formula, functional, remark, E_a along the proposed path (from the adsorbed reactant) [eV]
Mo((CH3)3CN)(N(CH3)2)* → Mo(N(CH3)2)* + (CH3)3CN* on the Mo(110) surface, rev-vdW-DF2, this method missed its lab check; no saddle was found on the path, 0.15